DFT results

Q: What does DFT-LDA give for Zr8OsRu (No. 2) (remark: doubtful: it includes the strain energy of another functional's geometry)?
A: The energy of mixing from Zr4Ru and Zr4Os in the I4/m structure is -0.885 meV/atom.